First-principles data

| Formula | Symmetry | Functional | Result |
|---|---|---|---|
| Br1 Mg1 Sb1 Sr1 | R-3m | r2SCAN+rVV10 shifted to the HSE06 gap | theoretical optical absorption onset relative to Eg 0.78 eV; direct absorption edge (α = 10 μm⁻¹) 3.21 eV; α_direct at λ = 589 nm 0.00 per μm; limiting efficiency of a 0.5-micrometre-thick solar cell based on the direct absorption spectrum 5.0 % |
| Eu2SnO4 | Pbam | r²SCAN | cell volume per atom 14.5 Å³ per atom |